Task: estimate the DFT-LDA result for Tl3ClBr2 in P-3m1.
Answer: formation enthalpy -1.10 eV/atom

Q: What does r2SCAN meta-GGA give for BeCd₃S₄ in P4̄3m, #215 (remark: without LO-TO splitting)?
A: The maximum zone-center phonon frequency (no LO-TO splitting) is 454 cm^-1.